First-principles data

HSE06 on r²SCAN geometries run on amorphous indium-zinc oxide (1:5 In:Zn), O atom (bonded to 1 In and 3 Zn at 1.96 to 2.16 Å), undefected host, quenched structure no. 5 (remark: such values missed their lab check; a learned potential made the glass) finished: ¹⁷O quadrupole coupling C_Q (eQV_zz/h) = 2.38 MHz
HSE06 on r²SCAN geometries run on non-crystalline In–Ga–Zn oxide with [In]:[Ga]:[Zn] = 1:2:1, O atom (bonded to 2 Ga and 2 Zn; 3.10 Å from the defect) at an O vacancy (charge 0; the missing O was bonded to 1 In and 2 Ga; nearest metals Ga at 1.6 Å, In at 1.9 Å, Ga at 2.4 Å, Zn at 2.8 Å and In at 3.6 Å) (remark: such values missed their lab check; a learned potential made the glass) finished: ¹⁷O quadrupole coupling C_Q (eQV_zz/h) = -1.48 MHz
HSE06 on r²SCAN geometries run on non-crystalline In–Ga–Zn oxide with [In]:[Ga]:[Zn] = 3:2:1, O atom (bonded to 2 Ga and 2 Zn at 1.83 to 2.14 Å), undefected host, quenched structure no. 8 (remark: such values missed their lab check; a learned potential made the glass) finished: ¹⁷O quadrupole coupling C_Q (eQV_zz/h) = 3.74 MHz
LAK on r²SCAN geometries run on amorphous In-Ga-Zn oxide (In:Ga:Zn = 2:3:1), O atom (bonded to 2 Ga and 1 Zn; 3.28 Å from the defect) at an O vacancy (charge 0; the missing O was bonded to 1 In, 2 Ga and 1 Zn; nearest metals In at 1.6 Å, Ga at 1.7 Å, Ga at 2.3 Å, Zn at 2.8 Å and Ga at 3.4 Å) (remark: such values missed their lab check; a learned potential made the glass) finished: ¹⁷O quadrupole coupling C_Q (eQV_zz/h) = 5.19 MHz
LAK on r²SCAN geometries run on amorphous In-Ga oxide (In:Ga = 1:1), O atom (bonded to 3 In; 2.88 Å from the defect) at an O vacancy holding one H (charge -1; as H on metal; the missing O was bonded to 2 In and 2 Ga; nearest metals Ga at 2.3 Å, In at 2.3 Å, Ga at 2.5 Å, In at 2.7 Å and Ga at 2.8 Å) (remark: such values missed their lab check; a learned potential made the glass; it may ionize in a larger cell; metals trap two of the electrons, and in HSE06 such forms are almost never as stable as charge +1) finished: ¹⁷O quadrupole coupling C_Q (eQV_zz/h) = 4.44 MHz
LAK on r²SCAN geometries run on amorphous Ga-Zn oxide (Ga:Zn = 1:2), O atom (bonded to 2 Ga and 2 Zn; to 1 Ga and 2 Zn without the defect; 2.95 Å from the defect) at interstitial H (charge -1; as H on metal; nearest metals Ga at 1.5 Å, Ga at 2.6 Å, Zn at 2.9 Å, Zn at 3.0 Å and Ga at 3.1 Å) (remark: such values missed their lab check; a learned potential made the glass; usually not the lowest form at this charge; includes a lasting rearrangement of the glass) finished: ¹⁷O quadrupole coupling C_Q (eQV_zz/h) = 2.96 MHz
HSE06 on r²SCAN geometries run on amorphous In-Zn oxide (In:Zn = 1:2), O atom (bonded to 4 In; 2.49 Å from the defect) at an O vacancy holding one H (charge +1; as H on metal; the missing O was bonded to 2 In and 2 Zn; nearest metals Zn at 1.9 Å, In at 2.1 Å, In at 2.2 Å, Zn at 2.7 Å and Zn at 3.4 Å) (remark: such values missed their lab check; a learned potential made the glass; includes a lasting rearrangement of the glass) finished: ¹⁷O quadrupole coupling C_Q (eQV_zz/h) = 3.09 MHz
HSE06 on r²SCAN geometries run on amorphous indium-zinc oxide (1:3 In:Zn), O atom (bonded to 2 In and 2 Zn; 3.14 Å from the defect) at an O vacancy holding one H (charge +1; as H on metal; the missing O was bonded to 3 In and 1 Zn; nearest metals In at 2.0 Å, In at 2.3 Å, Zn at 2.6 Å, In at 2.7 Å and In at 3.6 Å) (remark: such values missed their lab check; a learned potential made the glass) finished: ¹⁷O quadrupole coupling C_Q (eQV_zz/h) = 2.79 MHz
DFT-r2SCAN run on amorphous gallium-zinc oxide (5:1 Ga:Zn), O atom (bonded to 3 Ga; 3.53 Å from the defect) (the lower in coupling of 2 such) at interstitial H (charge -1; as a hydroxyl; nearest metals Ga at 2.4 Å, Ga at 2.6 Å, Ga at 2.7 Å, Zn at 3.0 Å and Ga at 3.2 Å) (remark: such values missed their lab check; a learned potential made the glass; metals trap two of the electrons) finished: ¹⁷O quadrupole coupling C_Q (eQV_zz/h) = 4.87 MHz, quadrupole asymmetry parameter η = 0.55
HSE06 on r²SCAN geometries run on amorphous gallium-zinc oxide (2:1 Ga:Zn), O atom (bonded to 2 Ga at 1.80 to 1.81 Å), undefected host, quenched structure no. 3 (remark: such values missed their lab check; a learned potential made the glass) finished: ¹⁷O quadrupole coupling C_Q (eQV_zz/h) = -6.78 MHz
LAK on r²SCAN geometries run on InGaZnO4 in the amorphous phase, O atom (bonded to 2 In and 1 Ga; 3.41 Å from the defect) at an O vacancy with one H 4.0 Å away (charge -1; as H on metal; the missing O was bonded to 1 In, 1 Ga and 1 Zn; the metals nearest to the vacant site are Ga at 1.4 Å, In at 1.7 Å, Zn at 2.2 Å, Zn at 3.3 Å and In at 3.5 Å) (remark: such values missed their lab check; a learned potential made the glass; metals trap two of the electrons, and in HSE06 such forms are almost never as stable as charge +1) finished: ¹⁷O quadrupole coupling C_Q (eQV_zz/h) = 3.57 MHz
HSE06 on r²SCAN geometries run on amorphous In-Zn oxide (In:Zn = 1:1), O atom (bonded to 3 In and 1 Zn at 1.99 to 2.22 Å), defect-free, quenched sample 7 (remark: such values missed their lab check; a learned potential made the glass) finished: ¹⁷O quadrupole coupling C_Q (eQV_zz/h) = -2.27 MHz
HSE06 on r²SCAN geometries run on amorphous gallium-zinc oxide (1:5 Ga:Zn), O atom (bonded to 4 Zn; 2.50 Å from the defect) at an O vacancy (charge +2; the missing O was bonded to 4 Zn; nearest metals Zn at 1.6 Å, Zn at 1.9 Å, Zn at 2.2 Å, Zn at 2.5 Å and Zn at 3.1 Å) (remark: such values missed their lab check; a learned potential made the glass; includes a lasting rearrangement of the glass) finished: ¹⁷O quadrupole coupling C_Q (eQV_zz/h) = 2.11 MHz
HSE06 on r²SCAN geometries run on amorphous In-Ga-Zn oxide (In:Ga:Zn = 1:1:4), O atom (bonded to 1 In and 3 Zn; 3.00 Å from the defect) at an O vacancy with one H 3.8 Å away (charge -1; as H on metal; the missing O was bonded to 1 In, 1 Ga and 2 Zn; the metals nearest to the vacant site are Zn at 1.6 Å, In at 1.6 Å, Zn at 2.1 Å, Zn at 2.4 Å and Ga at 2.9 Å) (remark: such values missed their lab check; a learned potential made the glass; it may ionize in a larger cell; metals trap two of the electrons, and in HSE06 such forms are almost never as stable as charge +1) finished: ¹⁷O quadrupole coupling C_Q (eQV_zz/h) = -1.07 MHz
DFT-r2SCAN run on amorphous gallium-zinc oxide (1:1 Ga:Zn), O atom (bonded to 2 Ga and 2 Zn; 3.03 Å from the defect) at an O vacancy (charge +2; the missing O was bonded to 1 Ga and 2 Zn; nearest metals Zn at 2.5 Å, Zn at 2.5 Å, Ga at 2.8 Å, Ga at 3.1 Å and Ga at 3.4 Å) (remark: such values missed their lab check; a learned potential made the glass; includes a lasting rearrangement of the glass) finished: ¹⁷O quadrupole coupling C_Q (eQV_zz/h) = 3.34 MHz, quadrupole asymmetry parameter η = 0.86
DFT-r2SCAN run on non-crystalline In–Ga–Zn oxide with [In]:[Ga]:[Zn] = 4:1:1, O atom (bonded to 2 In, 1 Ga and 1 Zn; 2.66 Å from the defect) at interstitial H (charge +1; as a hydroxyl; nearest metals Zn at 2.4 Å, Zn at 2.5 Å, In at 2.6 Å, Ga at 2.6 Å and Ga at 2.8 Å) (remark: such values missed their lab check; a learned potential made the glass) finished: ¹⁷O quadrupole coupling C_Q (eQV_zz/h) = 2.57 MHz, quadrupole asymmetry parameter η = 0.60
HSE06 on r²SCAN geometries run on non-crystalline In–Ga–Zn oxide with [In]:[Ga]:[Zn] = 3:1:2, O atom (bonded to 1 In, 2 Ga and 2 Zn; to 1 In, 2 Ga and 1 Zn without the defect; 3.44 Å from the defect) at an O vacancy with one H 3.3 Å away (charge -1; as H on metal; the missing O was bonded to 3 In and 1 Zn; the metals nearest to the vacant site are In at 1.7 Å, In at 2.1 Å, In at 2.5 Å, In at 2.7 Å and Zn at 3.7 Å) (remark: such values missed their lab check; a learned potential made the glass; it may ionize in a larger cell; metals trap two of the electrons, and in HSE06 such forms are almost never as stable as charge +1) finished: ¹⁷O quadrupole coupling C_Q (eQV_zz/h) = 3.35 MHz
HSE06 on r²SCAN geometries run on amorphous indium-zinc oxide (2:1 In:Zn), O atom (bonded to 2 In and 2 Zn; 2.52 Å from the defect) at interstitial H (charge -1; as H on metal; nearest metals In at 1.8 Å, In at 2.1 Å, In at 2.4 Å, Zn at 3.0 Å and Zn at 3.1 Å) (remark: such values missed their lab check; a learned potential made the glass; usually not the lowest form at this charge) finished: ¹⁷O quadrupole coupling C_Q (eQV_zz/h) = 3.80 MHz
DFT-r2SCAN run on amorphous In-Ga-Zn oxide (In:Ga:Zn = 3:1:1), O atom (bonded to 3 In and 1 Zn; 3.89 Å from the defect) at interstitial H (charge -1; as a hydroxyl; nearest metals In at 2.4 Å, In at 2.7 Å, In at 2.7 Å, In at 3.0 Å and Ga at 3.2 Å) (remark: such values missed their lab check; a learned potential made the glass; the structure isn't a minimum in HSE06; it may ionize in a larger cell; metals trap two of the electrons, and in HSE06 such forms are almost never as stable as charge +1) finished: ¹⁷O quadrupole coupling C_Q (eQV_zz/h) = 4.48 MHz, quadrupole asymmetry parameter η = 0.15
DFT-r2SCAN run on non-crystalline In–Ga–Zn oxide with [In]:[Ga]:[Zn] = 5:1:3, O atom (bonded to 3 In and 1 Zn; 2.88 Å from the defect) at an O vacancy (charge 0; the missing O was bonded to 1 In, 1 Ga and 1 Zn; nearest metals Ga at 1.4 Å, Zn at 1.6 Å, In at 2.1 Å, Zn at 3.3 Å and Zn at 3.4 Å) (remark: such values missed their lab check; a learned potential made the glass) finished: ¹⁷O quadrupole coupling C_Q (eQV_zz/h) = 2.05 MHz, quadrupole asymmetry parameter η = 0.84
DFT-r2SCAN run on non-crystalline In–Ga–Zn oxide with [In]:[Ga]:[Zn] = 10:1:1, O atom (bonded to 4 In; 3.71 Å from the defect) at interstitial H (charge +1; as a hydroxyl; nearest metals In at 2.7 Å, In at 2.7 Å, In at 2.9 Å, Zn at 3.1 Å and In at 3.1 Å) (remark: such values missed their lab check; a learned potential made the glass) finished: ¹⁷O quadrupole coupling C_Q (eQV_zz/h) = -2.26 MHz, quadrupole asymmetry parameter η = 0.43
LAK on r²SCAN geometries run on amorphous indium-gallium oxide (2:1 In:Ga), O atom (bonded to 3 In; 1.54 Å from the defect) at an O vacancy (charge +2; the missing O was bonded to 3 In; nearest metals In at 1.8 Å, In at 2.1 Å, In at 2.5 Å, In at 3.3 Å and Ga at 3.3 Å) (remark: such values missed their lab check; a learned potential made the glass; includes a lasting rearrangement of the glass) finished: ¹⁷O quadrupole coupling C_Q (eQV_zz/h) = 4.53 MHz
LAK on r²SCAN geometries run on amorphous indium-zinc oxide (5:1 In:Zn), O atom (bonded to 4 In; to 3 In without the defect; 3.42 Å from the defect) at interstitial H (charge -1; as a hydroxyl; nearest metals Zn at 2.4 Å, In at 2.6 Å, In at 2.6 Å, In at 2.7 Å and In at 2.9 Å) (remark: such values missed their lab check; a learned potential made the glass; metals trap two of the electrons, and in HSE06 such forms are almost never as stable as charge +1; includes a lasting rearrangement of the glass; the sign means little, as η is near 1) finished: ¹⁷O quadrupole coupling C_Q (eQV_zz/h) = -2.40 MHz
DFT-r2SCAN run on amorphous indium-gallium oxide (1:2 In:Ga), O atom (bonded to 1 In and 2 Ga; 3.64 Å from the defect) at an O vacancy (charge +2; the missing O was bonded to 1 In and 2 Ga; nearest metals Ga at 1.7 Å, Ga at 2.0 Å, In at 2.5 Å, Ga at 3.0 Å and Ga at 3.0 Å) (remark: such values missed their lab check; a learned potential made the glass) finished: ¹⁷O quadrupole coupling C_Q (eQV_zz/h) = 4.63 MHz, quadrupole asymmetry parameter η = 0.23
LAK on r²SCAN geometries run on non-crystalline In–Ga–Zn oxide with [In]:[Ga]:[Zn] = 1:3:2, O atom (of a hydroxyl; neighbours Ga at 1.95 Å (which has 5 O), Ga at 1.99 Å (5 O); H at 0.974 Å; 0.97 Å from the defect) at interstitial H (charge +1; as a hydroxyl; nearest metals Ga at 2.5 Å, Ga at 2.5 Å, Ga at 3.3 Å, Zn at 3.4 Å and Ga at 3.5 Å) (remark: such values missed their lab check; a learned potential made the glass) finished: ¹⁷O quadrupole coupling C_Q (eQV_zz/h) = 8.39 MHz, quadrupole asymmetry parameter η = 0.63
LAK on r²SCAN geometries run on In2O3 in the amorphous phase, O atom (bonded to 3 In; 3.07 Å from the defect) at an O vacancy (charge +2; the missing O was bonded to 3 In; nearest metals In at 2.3 Å, In at 2.4 Å, In at 3.3 Å, In at 3.4 Å and In at 4.0 Å) (remark: such values missed their lab check; a learned potential made the glass; includes a lasting rearrangement of the glass) finished: ¹⁷O quadrupole coupling C_Q (eQV_zz/h) = 3.76 MHz
HSE06 on r²SCAN geometries run on non-crystalline In–Ga–Zn oxide with [In]:[Ga]:[Zn] = 1:3:6, O atom (bonded to 1 In, 1 Ga and 1 Zn; 2.47 Å from the defect) at interstitial H (charge -1; as H on metal; nearest metals Zn at 1.6 Å, In at 2.2 Å, Zn at 2.6 Å, Ga at 2.7 Å and Ga at 3.1 Å) (remark: such values missed their lab check; a learned potential made the glass; usually not the lowest form at this charge; includes a lasting rearrangement of the glass) finished: ¹⁷O quadrupole coupling C_Q (eQV_zz/h) = 3.99 MHz
HSE06 on r²SCAN geometries run on amorphous In-Ga-Zn oxide (In:Ga:Zn = 2:1:2), O atom (bonded to 2 In and 1 Zn at 1.92 to 2.21 Å), defect-free, quenched sample 5 (remark: such values missed their lab check; a learned potential made the glass) finished: ¹⁷O quadrupole coupling C_Q (eQV_zz/h) = 2.34 MHz
DFT-r2SCAN run on non-crystalline In–Ga–Zn oxide with [In]:[Ga]:[Zn] = 1:4:1, O atom (bonded to 3 Ga at 1.81 to 1.97 Å), undefected host, quenched structure no. 8 (remark: such values missed their lab check; a learned potential made the glass) finished: ¹⁷O quadrupole coupling C_Q (eQV_zz/h) = 4.00 MHz, quadrupole asymmetry parameter η = 0.56
LAK on r²SCAN geometries run on amorphous In-Ga oxide (In:Ga = 1:5), O atom (bonded to 3 Ga; to 1 In and 3 Ga without the defect; 2.37 Å from the defect) at an O vacancy (charge +2; the missing O was bonded to 1 In and 2 Ga; nearest metals Ga at 1.7 Å, Ga at 2.3 Å, In at 2.5 Å, Ga at 3.0 Å and Ga at 3.2 Å) (remark: such values missed their lab check; a learned potential made the glass) finished: ¹⁷O quadrupole coupling C_Q (eQV_zz/h) = 5.40 MHz
HSE06 on r²SCAN geometries run on amorphous In-Ga-Zn oxide (In:Ga:Zn = 2:1:1), O atom (bonded to 3 In and 1 Zn; 3.01 Å from the defect) at interstitial H (charge -1; as H on metal; nearest metals In at 1.8 Å, In at 1.9 Å, Zn at 2.7 Å, Zn at 3.0 Å and In at 3.2 Å) (remark: such values missed their lab check; a learned potential made the glass; usually not the lowest form at this charge) finished: ¹⁷O quadrupole coupling C_Q (eQV_zz/h) = -2.76 MHz
HSE06 on r²SCAN geometries run on amorphous indium-gallium oxide (3:1 In:Ga), O atom (bonded to 3 In at 2.05 to 2.12 Å), undefected host, quenched structure no. 5 (remark: such values missed their lab check; a learned potential made the glass) finished: ¹⁷O quadrupole coupling C_Q (eQV_zz/h) = 4.81 MHz